DFT results

- BaLaAu2Zn2 (P-3m1), Ga_Zn, 25% Ga-doped: AM05 density of states N(E) averaged over approximately E_F ± 0.4 eV 0.708 states/eV per atom